Calculated properties

A neutral missing Si atom (v$_{Si}$) (site 6 of 11) in monoclinic Ge$_{4}$Si$_{11}$C [Pm] (32-atom cell) was studied in r2SCAN meta-GGA, where its electronic density of states near the Fermi level (within about 0.4 eV) equals 0.129 states/eV per atom. Ba substituting for La (Ba$_{La}$) (20-fold site) in hexagonal LaCo$_{4}$B [P6/mmm] (1 in 6) was studied in SOGGA, where its electronic density of states near the Fermi level (within about 0.4 eV) equals 1.175 states/eV per atom, its spin polarization near E$_{F}$ equals -60.39 %, its total spin moment m$_{s}$ of the cell equals 21.76 μB and its maximum local spin moment equals 1.695 μB.